First-principles data

crystal  system  theory  remark  result
[TiF₅(H₂O)]²⁻(aq) + F⁻(aq) ⇌ [TiF₆]³⁻(aq) + H₂O  -  ωB97M-V/C-PCM//B3LYP-D4 with no outer waters  the same calculation in ωB97M-V/SMD missed its lab check  decadic logarithm of the complexation constant at 25 °C 5.3
the aqueous equilibrium [Fe(H2O)6]³⁺ + C5H8NO2⁻ ⇌ [Fe(C5H9NO2)(OH)(H2O)4]²⁺ + H2O  ligand, in any protonation state: L-prolinate  PBE0-D3(BJ)/SMD//B3LYP-D4 with 12 explicit outer waters  the same calculation in ωB97M-V/SMD missed its lab check; the method's mean absolute error on like measurements is 2.2 log units  decadic logarithm of the complexation constant at 25 °C 8.7
reaction [Ni(C₃H₂O₄)(H₂O)₄] + C₃H₂O₄²⁻ ⇌ [Ni(C₃H₂O₄)₂(H₂O)₂]²⁻ + 2 H₂O in aqueous solution  ligand, in any protonation state: malonate  PBE0-D3(BJ)/SMD//B3LYP-D4 with 12 explicit outer waters  the same calculation in ωB97M-V/SMD missed its lab check; the method's mean absolute error on like measurements is 2.2 log units  decadic logarithm of the complexation constant at 25 °C 3.5
reaction [Mg(H₂O)₆]²⁺ + C₃H₂O₄²⁻ ⇌ [Mg(C₃H₂O₄)(H₂O)₄] + 2 H₂O in aqueous solution  ligand, in any protonation state: malonate  PBE0-D3(BJ)/SMD//B3LYP-D4 with 12 explicit outer waters  the same calculation in ωB97M-V/SMD missed its lab check; the method's mean absolute error on like measurements is 2.2 log units  decadic logarithm of the complexation constant at 25 °C 4.5
the aqueous equilibrium [Ru(H2O)6]³⁺ + CN⁻ ⇌ [Ru(CN)(H2O)5]²⁺ + H2O  ligand, in any protonation state: cyanide  ωB97M-V/SMD//B3LYP-D4 with 12 explicit outer waters  this method missed its lab check; the method's mean absolute error on like measurements is 1.8 log units  decadic logarithm of the complexation constant at 25 °C 22.0; standard Gibbs energy of reaction (ΔrG°) at 25 °C -125.3 kJ mol⁻¹
substitution of H₂O in [Pd(H₂O)₄]²⁺ by Cl⁻ to give [PdCl(H₂O)₃]⁺ in water  -  ωB97M-V/SMD//B3LYP-D4 with no outer waters  this method missed its lab check; the method's mean absolute error on like measurements is 8.1 log units  decadic logarithm of the complexation constant at 25 °C 16.5; standard Gibbs energy of reaction (ΔrG°) at 25 °C -94.3 kJ mol⁻¹
aqueous ligand substitution [IrCl₃(H₂O)₃] + Cl⁻ → [IrCl₄(H₂O)₂]⁻ + H₂O  -  ωB97M-V/SMD//B3LYP-D4 with 12 explicit outer waters plus a DLPNO-CCSD(T) correction found without them  the same calculation in ωB97M-V/SMD missed its lab check; the method's mean absolute error on like measurements is 2.3 log units  decadic logarithm of the complexation constant at 25 °C 1.2
the aqueous equilibrium [Cd(H2O)7]²⁺ + C2H3O2⁻ ⇌ [Cd(C2H3O2)(H2O)6]⁺ + H2O  ligand, in any protonation state: acetate  DLPNO-CCSD(T)/CBS//B3LYP-D4 plus ωB97M-V/SMD solvation with no outer waters  the same calculation in ωB97M-V/SMD missed its lab check; the method's mean absolute error on like measurements is 9.5 log units  decadic logarithm of the complexation constant at 25 °C 4.8